* Hf3 P4 Ti1 [P6̄m2], P-6m2 order with 0% unlike pairs: r2SCAN meta-GGA density of states within about 0.4 eV of the Fermi level 0.309 states/eV per atom, energy relative to the P3m1 order 1.955 meV/atom
* Al3 Co4 Ni1 [Immm]: SevenNet-l3i5 (machine-learned potential) energy of formation -0.44 eV per atom
* Ag1 Cu1 Rb2 Te2 [P6̄m2], on the lattice of K2AgCuTe2: DFT (PBEsol) mean electron mass 0.08 electron masses
* Au4 Bi4 Cu1 [I4̄2m], at 2 GPa: r2SCAN+D3(BJ)+SOC volume 23.2 Å³ per atom
* Co1 Cu3 Ni2 Sn6 [P3m1]: MACE-MPA-0 (machine-learned potential) lowest optical phonon at the zone centre (negative if imaginary) 46.96 cm⁻¹
* γ′-Ni3Al [Pm-3m], -2% biaxial strain in the (001) plane: OFR2 net moment 0.19 μB per atom [expt.: unstrained Ni3Al (L12, Pm-3m): saturation moment per atom 0.0575 μB]
* Ti2WAl2 [C2/m]: HSEsol volume 15.6 Å³ per atom
* Sc2Cr2CSi2 [C2/m]: r2SCAN meta-GGA lattice constant a 10.29 Å, lattice constant b 3.499 Å, lattice constant c 6.702 Å, density 4.374 g/cm³, mean distance to the nearest neighbour 2.159 Å, β of the conventional cell 124.5 °
* CsIBr6 [P-1]: HSE06 hybrid DFT calculated band gap 2.66 eV
* Ir1 Mo3 N1 [Pm3̄m], on the lattice of Cr3IrN: PET-OMat-S (machine-learned potential) longitudinal speed of sound in a polycrystal 8.478 km/s, transverse speed of sound in a polycrystal 4.350 km/s, elastic Debye temperature 650.1 K
* C1 Ge3 Si1 [Cm]: SevenNet-l3i5 (machine-learned potential) shear modulus (Hill average) 31.50 GPa, Young's modulus (Hill average) 84.92 GPa, Poisson's ratio (Hill average) 0.348, Vickers hardness (empirical estimate) 4.757 GPa, longitudinal speed of sound in a polycrystal 5.303 km/s, transverse speed of sound in a polycrystal 2.562 km/s
* TaFe4Au [F-43m]: TM energy of formation -0.10 eV per atom
* Cu6 O8 Si1 [Fm3̄m], at 6 GPa: r2SCAN meta-GGA calculated band gap 0.00 eV
* C₁₆H₂₄Cl₂N₂O₄ [P1̄], -1% biaxial strain in the (001) plane: vdW-DF-cx calculated smallest direct gap 1.597 eV
* Ca1 Cu1 P1 [Amm2]: HSE03 density of states within about 0.4 eV of the Fermi level 0.161 states/eV per atom
* Ge6 H14 O5 [C2], at 3 GPa: r2SCAN+D3(BJ) density 3.379 g/cm³, mean distance to the nearest neighbour 1.282 Å, mean distance from the Ge site to its first shell of neighbours 1.521 Å
* Br1 I6 Na1 [R3̄m]: PET-OMat-S (machine-learned potential) elastic constant C44 10.39 GPa, Poisson's ratio (Hill average) 0.331, longitudinal speed of sound in a polycrystal 2.189 km/s, transverse speed of sound in a polycrystal 1.101 km/s, elastic Debye temperature 100.5 K
* Ag2 Cd1 S2 Se1 Sn1 Te1 [Cm], +2.4% uniaxial strain along [010], other dimensions held: PET-MAD-S 1.6+D3(BJ) (machine-learned potential) energy relative to the unstrained cell 2.732 meV/atom, uniaxial stress, positive in tension 1.384 GPa
* Ag1 Ni2 Sn1 [Ama2], at 8 GPa: r2SCAN meta-GGA density of states within about 0.2 eV of the Fermi level 0.574 states/eV per atom
* As1 Nb3 P3 Ta1 [Cm], at 20 GPa: rSCAN density of states within about 0.2 eV of the Fermi level 0.114 states/eV per atom
* Cl6 Cs1 In1 Pb1 [P312], -0.75% biaxial strain in the (0001) plane: DFT (PBEsol) energy relative to the unstrained cell 0.339 meV/atom, mean in-plane stress, positive in tension -0.189 GPa
* As1 Ca2 Cu2 P1 [P6̄m2]: r2SCAN meta-GGA lattice constant a 4.091 Å, lattice constant c 7.927 Å, density 4.525 g/cm³, mean distance to the nearest neighbour 2.596 Å
* Ge3 Ti2 Zr2 [C2/m]: DFT (PBEsol) density of states within about 0.2 eV of the Fermi level 0.629 states/eV per atom
* Mg2 O7 Sb2 [P1̄]: r2SCAN meta-GGA (remark: doubtful) energy of formation -2.13 eV per atom